Simulation summary

Compound; Symmetry; System; Functional; Remark; Result
Al3As6Ga2In; R3, no. 146; selenium-for-arsenic substitution (Se_As) (site 2 of 4), 1 of 24 replaced; hybrid DFT (HSE06); -; "computed width of the largest electronic gap close to EF 1.554 eV; computed E_LUMO − E_HOMO 0.000 eV"
ordered Mg0.75Cd0.25Se; P-43m, no. 215; arsenic-for-selenium substitution (As_Se), 1 of 16 replaced; r2SCAN-L; doubtful: it includes the strain energy of another functional's geometry; substitutional energy 2.89 eV
C4Ge4PbSi6Sn; Amm2, no. 38; -; TASK; -; computed VBM–CBM gap 0.00 eV
ordered Li3Ta0.5Nb0.5O4; Pm, no. 6; -; TASK; doubtful; average electron effective mass 5.83 m_0
Co2NiSi3; -; (11-20) surface slab, approximately 8 Å thick, {110} in cubic notation, with palladium replacing the outermost cobalt; r2SCAN-L; -; D(E) averaged from about 0.2 eV below to about 0.2 eV above EF 0.418 states/eV per atom
SrMg5S6; C2/m; -; SCAN+rVV10; -; directionally averaged hole effective mass (harmonic mean) 0.547 m_0
SSeZr(010) surface; Pnma, no. 62; film thickness 3.8 Å; hybrid DFT (HSE06); -; electron affinity 4.28 eV
ordered SnS1.2Se0.8; C2/m, no. 12; 2D form, 1 ML; HISS; -; electron affinity 4.99 eV
SSb4Sc5(100) surface; I4/mmm, no. 139; film thickness 8.1 Å; DFT (PBEsol); -; D(E) averaged from about 0.2 eV below to about 0.2 eV above EF 0.510 states/eV per atom
ordered Ge4RuAs0.5P3.5; P1, no. 1; pair arrangement: intermediate; SevenNet-0 (machine-learned potential); -; binding energy Eb of the defect pair (negative for attraction) 0.072 eV
Li3BrI2; Imm2; (100) surface, 10.9 Å film; DFT (PBEsol); -; surface energy γ 0.16 J m-2
AuSn4; -; (010) surface slab, thickness ≈ 12 Å, Sb substituted for the outermost Sn; hybrid DFT (HSE06); doubtful; D(E) averaged from about 0.2 eV below to about 0.2 eV above EF 0.559 states/eV per atom